Calculated properties

SCAN predicts that MgLaNi2Sb2 (P-3m1) has a formation energy from the elements of -0.7 eV/atom.
PBEsol+DMFT gives β-Cr2N (P-31m) (-0.8% uniaxial strain along [0001]) a largest lasting magnetic moment of any d shell in the paramagnetic regime of 0.485 μ_B, a largest instantaneous d-shell moment m_inst of 2.073 μ_B and a ratio of the quasiparticle effective mass to the band mass of 1.569.
r2SCAN gives Ga4AlN2As3 (R3m) (+2% biaxial strain in the (0001) plane) a strain perpendicular to the (0001) plane of -0.951 %.
PBEsol+DMFT gives Co4ZnGaN2 (P-6m2) a largest lasting magnetic moment of any d shell in the paramagnetic regime of 0.136 μ_B, a largest instantaneous d-shell moment m_inst of 1.451 μ_B and a ratio of the quasiparticle effective mass to the band mass of 1.349.
r2SCAN predicts that Hf2TiVO8 (Pmm2) (+1.6% uniaxial strain along [010]) has an average volume per atom of 13 Å3/atom.
HSE06 gives Ba2OSe (P4/nmm) a formation energy from the elements of -2.4 eV/atom.
HISS predicts that Sc4AsTeSe3 (P1) (P1 order) (remark: doubtful: it includes the strain energy of another functional's geometry) has a total energy with respect to the Cm-ordered phase of -6.353 meV per atom.
r2SCAN+rVV10 predicts that SnGeTe3 (P-31m) has a lattice parameter a of 7.164 angstrom, a cell length c of 7.163 angstrom, a crystallographic density D_x of 5.989 g/cm^3 and a mean NN distance of 2.655 angstrom.
PET-OMat-S (machine-learned potential) predicts that Y2Nb3FeGe4 (C222) has a bulk modulus B_0 of 104 GPa.
vdW-DF-cx gives Ru3Ni (Pmm2) (-0.75% biaxial strain in the (001) plane) a density of electronic states g(E) within roughly 0.2 eV on either side of the Fermi level of 1.025 states/eV per atom and an average v_F of 3.460 10⁵ m/s.
r2SCAN gives ordered MnP0.25As0.75 (Pm) (+2.4% uniaxial strain along [001]) a magnetization M of 1.0 μB per atom.
rev-vdW-DF2 predicts that H2VO3 (C2/c) (spins alternating (001) planes) has a magnetization M of 0.0 μB per atom.